Calculated properties

MS-B86bl gives Au3Mg4 (space group I4/mmm) a theoretical band-gap energy of 0.0 eV.
SevenNet-0 (machine-learned potential) predicts that Cs2BaIrO4 (space group I-4m2) (remark: not the ground state) has a maximum phonon frequency at Γ (simulation cell) of 708.1 cm⁻¹.
r2SCAN gives monoclinic Ti2V2Si2C (space group Cm) (at 9 GPa) a volume per atom of 13 Å^3/atom.
M06-SX predicts that α-Zn2V2O7 (space group C2/c) (at 1.5 GPa) has a theoretical direct band gap of 4.699 eV.
r2SCAN predicts that BaMgCu (space group P4/nmm) (+1% biaxial strain in the (001) plane) has a volume per atom of 30 Å^3/atom.
r2SCAN-L gives trigonal AlSiO3 (space group P-31m) a volume per atom of 11 Å^3/atom.
r2SCAN gives orthorhombic Cr3C2 (space group Cmcm) (+1.2% uniaxial strain along [010]) a density of states within about 0.2 eV of the Fermi energy of 0.675 states/eV per atom, an energy difference ΔE with respect to the unstrained lattice of 1.576 meV per atom and a tension-positive uniaxial stress of 4.894 GPa.
MS-B86bl predicts that Y3PdZn2Al3 (space group P-62m) has a volume per atom of 20 Å^3/atom.
r2SCAN gives monoclinic Co2Ag2Ir3 (space group Cm) (-0.8% biaxial strain in the (001) plane) a magnetization M of 0.8 μB per atom.
r2SCAN gives tetragonal Ta8Ru3Zn (space group P4/mmm) (at 12 GPa) a density of states within about 0.4 eV of the Fermi energy of 0.675 states/eV per atom.
WC gives orthorhombic TiCoRhSi (space group Cmmm) (-1% biaxial strain in the (001) plane) a density of states within about 0.4 eV of the Fermi energy of 0.680 states/eV per atom.
r2SCAN gives tetragonal GdCoGe3 (space group I4mm) a volume per atom of 18 Å^3/atom.